Task: estimate the PET-MAD-S 1.6 (machine-learned potential) result for GaAl3PSb3 [Cm, no. 8].
Answer: average volume per atom 27 A^3/atom

Task: estimate the PBEsol+D3 result for the F_O defect in CdO [P4_2/mnm, no. 136] (substitution level 1/16) (remark: doubtful: it includes the strain energy of another functional's geometry).
Answer: substitution energy -1.3 eV

Task: estimate the TPSS result for the K_Ba defect in BaMn2Sb2 [I4/mmm, no. 139] (substitution level 1/5) (remark: doubtful).
Answer: total spin moment per cell 0.004 μB and largest atomic spin magnetic moment 3.567 μB

Task: estimate the DFT-HSE06 result for a 2D sheet of WS3 [P4/ncc, no. 130] (3 monolayers).
Answer: E_vac − E_VBM 6.2 eV